| compound | space group | system | method | remark | formation enthalpy [eV] |
|---|---|---|---|---|---|
| HfPd2In | P4/mmm | neutral missing Hf atom (VHf), 32-atom supercell, elemental reference states | PBEsol | - | 2.70 |
| BaSrTe2 | R-3m | neutral Cu interstitial, 28-atom cell, from the pure elements | r²SCAN+rVV10 | doubtful | 1.71 |
| ScCrS3 | R-3 | neutral Sc vacancy, 30-atom cell, from the pure elements | r²SCAN+rVV10 | - | 7.54 |
| Hf3ZrTi2N6 | P1 | neutral missing N atom (VN) (next to 2 Hf, 2 Ti and 2 Zr), 36-atom supercell, elemental reference states | PBEsol | - | 3.22 |